First-principles data

FePd$_4$ (space group I4/m, no. 87), (121) surface / DFT-r2SCAN (remark: on (121), S next to Fe and Pd, H to Pd) / r2SCAN activation energy for dissociation of adsorbed H$_2$S: 0.20 eV / E$_{TS}$ for H$_2$S dissociation in r2SCAN: -0.52 eV
NiPdSi$_2$ (space group Pmc2$_1$, no. 26), (110) surface / DFT-r2SCAN (remark: on (110), nearest to Si) / r2SCAN activation energy for dissociation of adsorbed H$_2$S: 0.05 eV / E$_{TS}$ for H$_2$S dissociation in r2SCAN: -0.358 eV
Pt$_2$GaSi$_2$ (space group P6$_3$/mmc, no. 194), (0001) surface / DFT-r2SCAN (remark: on (0001), S nearest to Si, H to Pt) / r2SCAN activation energy for dissociation of adsorbed H$_2$S: 0.22 eV / E$_{TS}$ for H$_2$S dissociation in r2SCAN: -0.041 eV
YNi5B2 (space group Immm), (103) surface / DFT-r2SCAN (remark: on (103), nearest to Ni) / r2SCAN activation energy for dissociation of adsorbed H$_2$S: 0.33 eV / E$_{TS}$ for H$_2$S dissociation in r2SCAN: -0.673 eV
Hf$_2$Pd$_3$Zn (space group P4mm, no. 99), (110) surface / DFT-r2SCAN (remark: on (110), S nearest to Hf, H to Pd) / r2SCAN activation energy for dissociation of adsorbed H$_2$S: 0.04 eV / E$_{TS}$ for H$_2$S dissociation in r2SCAN: -0.758 eV
WNiP$_8$ (space group P$\bar{3}$1c, no. 163), (0001) surface / DFT-r2SCAN (remark: on (0001), S next to Ni, H to P) / r2SCAN activation energy for dissociation of adsorbed H$_2$S: 0.28 eV / energy of dissociatively adsorbed H$_2$S with adjacent fragments, using the r²SCAN functional: -1.13 eV / E$_{TS}$ for H$_2$S dissociation in r2SCAN: -0.69 eV
Pd$_4$AuB (space group C2/m, no. 12), (31$\bar{2}$) surface / DFT-r2SCAN (remark: on (31−2), next to Pd) / r2SCAN activation energy for dissociation of adsorbed H$_2$S: 0.23 eV / E$_{TS}$ for H$_2$S dissociation in r2SCAN: -0.486 eV / energy of dissociatively adsorbed H$_2$S with adjacent fragments, using the r²SCAN functional: -1.36 eV
Pd$_6$Au$_3$Ga (space group P2$_1$/m, no. 11), (31$\bar{1}$) surface / DFT-r2SCAN (remark: on (31−1), next to Pd) / r2SCAN activation energy for dissociation of adsorbed H$_2$S: 0.13 eV / E$_{TS}$ for H$_2$S dissociation in r2SCAN: -0.725 eV
CaCoPt$_2$Si$_2$ (space group Cmmm, no. 65), (221) surface / DFT-r2SCAN (remark: on (221), S next to Ca, H to Pt) / r2SCAN activation energy for dissociation of adsorbed H$_2$S: 0.21 eV / E$_{TS}$ for H$_2$S dissociation in r2SCAN: -0.589 eV
half-Heusler CePdBi, (100) surface / DFT-r2SCAN (remark: on (100), S next to Ce and Pd, H to Pd) / r2SCAN activation energy for dissociation of adsorbed H$_2$S: 0.12 eV / E$_{TS}$ for H$_2$S dissociation in r2SCAN: -0.474 eV
CrPd$_8$ (space group I4/mmm, no. 139), (301) surface / DFT-r2SCAN (remark: on (301), S next to Cr, H to Pd) / r2SCAN activation energy for dissociation of adsorbed H$_2$S: 0.04 eV / E$_{TS}$ for H$_2$S dissociation in r2SCAN: -0.823 eV
TbNiB4 (space group I4/mmm), (111) surface / DFT-r2SCAN (remark: on (111), S next to Tb, H to Ni and Tb) / r2SCAN activation energy for dissociation of adsorbed H$_2$S: 0.05 eV / energy of dissociatively adsorbed H$_2$S with adjacent fragments, using the r²SCAN functional: -1.15 eV / E$_{TS}$ for H$_2$S dissociation in r2SCAN: -0.692 eV
TmNi3Ga2 (space group P6/mmm), (30-31) surface / DFT-r2SCAN (remark: on (30−31), S nearest to Ni and Tm, H to Ni) / r2SCAN activation energy for dissociation of adsorbed H$_2$S: 0.07 eV / E$_{TS}$ for H$_2$S dissociation in r2SCAN: -0.87 eV
W$_2$Ni$_3$Pt$_4$ (space group C2/m, no. 12), (310) surface / DFT-r2SCAN (remark: on (310), S nearest to W, H to Ni) / r2SCAN activation energy for dissociation of adsorbed H$_2$S: 0.11 eV / E$_{TS}$ for H$_2$S dissociation in r2SCAN: -0.898 eV
Zr$_{10}$Ir$_3$Pt$_3$ (space group P$\bar{6}$2m, no. 189), (0001) surface / DFT-r2SCAN (remark: on the ZrPt side of (0001), nearest to Zr) / r2SCAN activation energy for dissociation of adsorbed H$_2$S: 0.13 eV / E$_{TS}$ for H$_2$S dissociation in r2SCAN: -0.734 eV
beta-PdZn (space group P4/mmm, no. 123), (101) surface / DFT-r2SCAN (remark: on (101), S next to Pd and Zn, H to Pd) / r2SCAN activation energy for dissociation of adsorbed H$_2$S: 0.33 eV / E$_a$(H$_2$S(g) dissociative adsorption, r2SCAN): 0.04 eV / E$_{TS}$ for H$_2$S dissociation in r2SCAN: 0.041 eV
FeSi-type PdGa, (100) surface / DFT-r2SCAN (remark: on (100), S next to Ga and Pd, H to Pd) / r2SCAN activation energy for dissociation of adsorbed H$_2$S: 0.58 eV / E$_a$(H$_2$S(g) dissociative adsorption, r2SCAN): 0.07 eV / energy of dissociatively adsorbed H$_2$S with adjacent fragments, using the r²SCAN functional: -0.57 eV / E$_{TS}$ for H$_2$S dissociation in r2SCAN: 0.068 eV
YPd$_6$Hg$_5$ (space group Cmmm, no. 65), (010) surface / DFT-r2SCAN (remark: on (010), next to Pd) / r2SCAN activation energy for dissociation of adsorbed H$_2$S: 0.50 eV / E$_a$(H$_2$S(g) dissociative adsorption, r2SCAN): 0.03 eV / E$_{TS}$ for H$_2$S dissociation in r2SCAN: 0.027 eV
Zr$_7$Pt$_3$ (space group P6$_3$mc, no. 186), (10$\bar{1}$0) surface / DFT-r2SCAN (remark: on (10−10), S nearest to Zr, H to Pt) / r2SCAN activation energy for dissociation of adsorbed H$_2$S: 0.12 eV / E$_{TS}$ for H$_2$S dissociation in r2SCAN: -0.961 eV
PrNiB$_4$ (space group I4/mmm, no. 139), (111) surface / DFT-r2SCAN (remark: on (111), S next to Pr, H to Ni and Pr) / r2SCAN activation energy for dissociation of adsorbed H$_2$S: 0.07 eV / energy of dissociatively adsorbed H$_2$S with adjacent fragments, using the r²SCAN functional: -1.03 eV / E$_{TS}$ for H$_2$S dissociation in r2SCAN: -0.576 eV
Fe$_2$Pt$_3$ (space group Fdd2, no. 43), (100) surface / DFT-r2SCAN (remark: on (100), S nearest to Fe, H to Pt) / r2SCAN activation energy for dissociation of adsorbed H$_2$S: 0.27 eV / E$_{TS}$ for H$_2$S dissociation in r2SCAN: -0.57 eV
Nb$_2$Ni$_3$Ga (space group P6$_3$/mmc, no. 194), (11$\bar{2}$0) surface / DFT-r2SCAN (remark: on (11−20), S nearest to Nb and Ni, H to Nb) / r2SCAN activation energy for dissociation of adsorbed H$_2$S: 0.06 eV / E$_{TS}$ for H$_2$S dissociation in r2SCAN: -0.926 eV
Tb5Pd2Sb (space group I4/mcm), (001) surface / DFT-r2SCAN (remark: on the Sb side of (001), S next to Tb, H to Sb and Tb) / r2SCAN activation energy for dissociation of adsorbed H$_2$S: 0.09 eV / E$_{TS}$ for H$_2$S dissociation in r2SCAN: -0.764 eV
LaPdBi (space group F-43m), (100) surface / DFT-r2SCAN (remark: on (100), S next to La and Pd, H to Pd) / r2SCAN activation energy for dissociation of adsorbed H$_2$S: 0.10 eV / E$_{TS}$ for H$_2$S dissociation in r2SCAN: -0.467 eV